{"compound": "triclinic calcium chromium tungsten oxide (Ca2CrWO6)", "space_group": "P-1, triclinic", "method": "r2SCAN+U", "elastic stiffness constant C24 [GPa]": 13.7, "elastic stiffness constant C25 [GPa]": 2.7, "elastic stiffness constant C26 [GPa]": -6.1, "elastic stiffness constant C34 [GPa]": 19.0, "elastic stiffness constant C35 [GPa]": 3.6, "elastic stiffness constant C36 [GPa]": 13.4}
{"compound": "hexagonal calcium lanthanum platinum boride (CaLaPt8B2)", "space_group": "P6/mmm, hexagonal", "method": "r²SCAN", "interband ε2 at 3 eV": 15, "interband ε2 at 5 eV": 6.7}